Computed values

TaPtAl₂ (space group I4/mmm) | GGA-PBEsol | lowest optical phonon frequency at Γ (imaginary shown as negative): 100.9 cm⁻¹
NiAs-type MgTe (space group P63/mmc), +2% biaxial strain in the (10-10) plane | GGA-PBEsol | lowest optical phonon frequency at Γ (imaginary shown as negative): 87.86 cm⁻¹ | average high-frequency dielectric constant: 9.078 | mean long-wavelength refractive index: 3.013